Computed values

* CaMo2O7 [P21]: r²SCAN bulk-to-shear modulus ratio 1.76, vl 3.61 km s⁻¹, shear sound velocity 2.06 km s⁻¹, average sound velocity 2.29 km s⁻¹, T_Debye 257 K, lower limit of lattice thermal conductivity 0.61 W/m-K
* Sc4Ru2PdCu [R-3m]: r²SCAN (remark: metallic, and in good metals electrons carry most of the heat) bulk-to-shear modulus ratio 2.60, vl 5.40 km s⁻¹, shear sound velocity 2.72 km s⁻¹, average sound velocity 3.05 km s⁻¹, T_Debye 355 K, lower limit of lattice thermal conductivity 0.92 W/m-K